{"compound": "the insertion of CCl(NH2) into H3Si-SiH3", "method": "CCSD(T) (Psi4, jul-cc-pV(D+d)Z)", "barrier to insertion [kJ mol⁻¹]": 55.26}